Simulation summary

* Mo(110)–monoclinic HfO2(010)–Mo(110) junction with O added at an areal density of 5.6 nm⁻², O atom (bonded to 4 Hf at 2.15 to 2.33 Å; 2.4 Å from the defect's centre; 4.1 Å into the monoclinic HfO2(010) from the electrode's outer plane) at H on O's site (1.8 Å into the monoclinic HfO2(010) from the electrode's outer plane) in a stack: PBEsol ΔSCF on r2SCAN geometries (remark: atoms' shifts narrowly missed their lab check; one small model of the interface) core-level O 1s binding-energy shift (relative to the same atom without the defect) 0.16 eV, initial-state part of the O 1s shift (relative to the same atom without the defect) 0.29 eV, final-state (screening) part of the O 1s shift (relative to the same atom without the defect) -0.13 eV
* AlN(0001), with three F for every four top Al atoms, O atom (bonded to H and C, and to Al of the surface; donating an H bond to F) of intact adsorbed acetylacetone (enol), coverage 1.00 per nm²: PBEsol ΔSCF on r2SCAN+rVV10 geometries (remark: not checked against measurements; the slab has an unscreened polarization field; a bond of the surface opens) core-level O 1s binding-energy shift (relative to O bonded to H and C in gaseous Hacac) 1.74 eV
* amorphous Ga-Zn oxide (Ga:Zn = 1:1), O atom (neighbours Ga at 1.79 Å (which has 4 O), Ga at 1.84 Å (4 O), Zn at 2.00 Å (5 O); 3.18 Å from the defect) at an O vacancy holding one H (charge +1; as H on metal; the missing O was bonded to 2 Ga and 1 Zn; nearest metals Ga at 1.8 Å, Zn at 2.1 Å, Ga at 2.8 Å, Zn at 2.9 Å and Ga at 3.2 Å): LAK ΔSCF on r2SCAN geometries (remark: not checked against measurements; a learned potential made the glass; without the cell's charged background, about 0.2 eV higher per unit of positive charge) core-level O 1s binding-energy shift (relative to its element's mean in the defect-free film) 0.56 eV
* amorphous HfO2 with a surface OH density of 6.7 nm⁻², O atom (in a molecule with no bond to the surface; bonded to C; one of 6 alike) of intact adsorbed Mo(CO)6, coverage 0.84 per nm²: HSE06 ΔSCF on r2SCAN+rVV10 geometries (remark: not checked against measurements; one small patch, and a learned potential made the glass) core-level O 1s binding-energy shift (relative to O bonded to C in gaseous hexacarbonylmolybdenum) -1.00 eV